{"formula": "Gd-doped polar orthorhombic ZrO2 (Pca2₁) with Gd on 12.5% of cation sites and charge-compensating vacancies on 3.12% of O sites", "case": "(001) film, biaxial strain ε = 0%, one quasi-random cation arrangement in a Zr28Gd4O62 cell", "xc": "r2SCAN+rVV10", "remark": "a more distorted form of the stress-free polar phase is lower", "mean Bader charge of Gd [e]": 2.21}